{"formula": "SrYPt2Zn2", "sg": "P-3m1", "xc": "PBEsol", "V/N [Å³ per atom]": 21.1}
{"formula": "SrPdPt2O6", "sg": "Cmmm", "xc": "r2SCAN", "V/N [Å³ per atom]": 12.3}